DFT results

| Formula | System | Method | Remark | Result |
|---|---|---|---|---|
| CH2CC_ads → CHCC_ads + H_ads on silicon-terminated TaSi2(10-12) | - | r2SCAN+rVV10//rev-vdW-DF2 | the same calculation in rev-vdW-DF2 missed its lab check | activation energy from the adsorbed reactant 0.80 eV |
| hcp Ru(0001) / B20 PtAl(001) junction | listed from the bottom up, matched at 15:4 surface cells, strained by up to 1%, each crystal's close-packed rows turned from the last one's by 7° | LAK + Landauer transport | the same calculation in r2SCAN missed its lab check on sharp joins of pure metals; an idealized interface; sensitive to the cell, as the crystal has few channels | area-normalized resistance 8.60 fΩ m²; mean electron reflectivity seen from the lower Ru 94.9 %; R̄ for electrons incident from the upper PtAl 54.7 %; area-normalised Landauer conductance, G/A 0.08696 ×10¹⁵ S/m² |
| Cu at the Σ3 (112)[1-10] symmetric tilt grain boundary (coherent twin) in bcc Mo | substituting for Mo, 8.22 solute atoms per nm² | r2SCAN meta-GGA | - | minimum Cu-Mo distance 2.58 angstrom; minimum Cu–Cu separation 2.73 angstrom; Bader charge of the Cu solute -0.30 e; grain boundary expansion relative to the clean boundary, measured along the boundary normal -0.21 angstrom |
| O-site vacancy in an amorphous InGaZnO4 model cooled at 3 K/ps | 168-atom sample no. 5 | HSE06 + transition-state theory with r2SCAN prefactors | a learned potential made the glass; not checked against measurements | lg(D / cm² s⁻¹) at 100 °C for q = +2 -23.4; lg(D / cm² s⁻¹) at 200 °C for q = +2 -18.6; lg(D / cm² s⁻¹) at 300 °C for q = +2 -15.5; lg(D / cm² s⁻¹) at 400 °C for q = +2 -13.4 |
| bare TiN(100) | reaction phenol → C6H5O* + H* (by C-H scission, with the H going to the surface's N), 1.16 nm² cell | r2SCAN+rVV10 | - | QTAIM charge of the reacting Ti atom at the transition state 1.87 e; QTAIM charge of the reacting N atom at the transition state -1.73 e; QTAIM charge of the reacting C atom at the transition state -0.31 e; QTAIM charge of the reacting H atom at the transition state 0.35 e |
| 2-atom Ta cluster on the hydroxylated α-Al2O3(0001) surface (bridging OH density 15.3 nm⁻²) | unreacted with the surface | rev-vdW-DF2 | the same calculation in r2SCAN+rVV10 missed its lab check; rests on an intact structure that is metastable against reacting with the surface | energy of the heaped or upright form less the flat-lying form 0.36 eV |
| amorphous SiO2 with 4.1 OH per nm² | reaction [C11H19O2]* + Hf(NMe2)4 → NMe2* + [C11H19O2]Hf(NMe2)3 (Hf(NMe2)4 = tetrakis(dimethylamido)hafnium) at a full inhibitor layer of 2,2,6,6-tetramethyl-3,5-heptanedione (enol) (bound by Hthd + OH* → C11H19O2* + H2O; 1.4 per nm²), 1.45 nm² cell, gas at 10 Pa | transition-state theory on r2SCAN+rVV10 | not checked against measurements; a higher saddle may lie on the way; one patch of a glass that a learned potential made; the reference layer relaxed to a lower form; the slab has a lower form; with estimated vibrations | log10 of the pre-exponential factor for the reaction from the adsorbed state in s⁻¹ at 250 °C 9.9; log10 of the first-order rate constant for reaction of the adsorbed species, in s⁻¹, at 250 °C -21.7 |
| amorphous InGaO_x (In/Ga = 1/1) | O atom (bonded to 1 In and 2 Ga; 2.64 Å from the defect) at an O vacancy holding two H (charge 0; as two H on metals; the missing O was bonded to 1 In and 2 Ga; nearest metals Ga at 1.9 Å, Ga at 2.0 Å, In at 2.2 Å, In at 3.5 Å and Ga at 3.7 Å) | r2SCAN meta-GGA | such values missed their lab check; a learned potential made the glass | ¹⁷O NMR quadrupolar coupling parameter C_Q 4.22 MHz; η (EFG) 0.20 |
| amorphous InZnO_x (In/Zn = 1/5) | O atom (bonded to 1 In and 3 Zn; 2.55 Å from the defect) at interstitial H (charge -1; as H on metal; nearest metals Zn at 1.6 Å, Zn at 1.7 Å, Zn at 2.7 Å, Zn at 2.7 Å and Zn at 2.8 Å) | HSE06 on r2SCAN geometries | such values missed their lab check; a learned potential made the glass; usually not the lowest form at this charge | ¹⁷O NMR quadrupolar coupling parameter C_Q -2.64 MHz |
| gas-phase dissociative electron attachment e⁻ + InMe(NH2) → InMe⁻ + NH2 | - | B2GP-PLYP-D3(BJ)//ωB97X-D3(BJ) | not checked against measurements | 0 K thermochemical limit for the reaction 1.47 eV |
| hydroxylated m-ZrO2(-111) with 4.5 bridging OH/nm² | reaction [C4H9S]* + Ru(tmm)(CO)3 → [C4H9S]Ru(tmm)(CO)2* + CO (Ru(tmm)(CO)3 = tricarbonyl(trimethylenemethane)ruthenium) at a full inhibitor layer of butanethiol (bound by BuSH + OH* → C4H9S* + H2O; 3.0 per nm²), 1.33 nm² cell | ωB97M-V//r2SCAN+rVV10 | not checked against measurements | adsorbed-product state energy with respect to the isolated reactants -0.17 eV; reaction energy from the separated reactants to the separated products 0.01 eV |
| Pca2₁ ZrO2 with 6.25% Fe on cation sites, compensated by vacancies on 1.56% of O sites | stress-free, one quasi-random Zr30Fe2O63 cell, single domain, axis 1 the long one and 3 along the polarization as counted from fluorite | HSE06 hybrid DFT | not checked against measurements | piezoelectric strain constant d33 -0.9 pm/V; piezoelectric strain constant d31 -4.8 pm/V; piezoelectric strain constant d32 -2.7 pm/V; piezoelectric strain constant d15 -4.6 pm/V; piezoelectric strain constant d24 9.6 pm/V; effective d33,f of a film clamped by its substrate, along c -2.95 pm/V |